DFT results

| formula | case | method | remark | A_iso(²⁹Si) [MHz] | ²⁹Si anisotropic hyperfine parameter b (with A∥ = a + 2b) [MHz] |
|---|---|---|---|---|---|
| silicon (Si) | interstitial vanadium, charge +1, spin 2, about D2d symmetry, nucleus: Si with 4 Si at 2.33 to 2.35 Å, 4.81 Å from the atom with the most spin, mean of 4 alike | DD-PBE0 on HSE06 geometries | the ground state is unsure; the isotropic part lacks core polarization | -5.21 | -0.40 |
| hafnon (hafnium silicate) | Hᵢ-V_O, charge -2, spin 1/2, about C1 symmetry, nucleus: Si with 3 O at 1.70 to 1.72 Å, 2.7 Å from the atom with the most spin | DD-PBE0 on HSE06 geometries | the isotropic part lacks core polarization | 52.5 | -6.71 |
| β-silicon nitride | V_N-Ti_Si, charge -3, spin 1, on the N site with 3 Si at a mean 1.74 Å, about Cs symmetry, nucleus: Si with 3 N at 1.79 to 1.84 Å and 1 Ti at 2.48 Å, 2.48 Å from the atom with the most spin, mean of 2 alike | PBEsol on HSE06 geometries | the ground state is unsure; the isotropic part lacks core polarization | 45.5 | -1.99 |
| low quartz (silica) | Y_Si center, charge 0, spin 1/2, about C1 symmetry, nucleus: Si with 4 O at 1.60 to 1.61 Å, 3.53 Å from the atom with the most spin | r2SCAN on HSE06 geometries | the isotropic part lacks core polarization | 2.25 | -0.44 |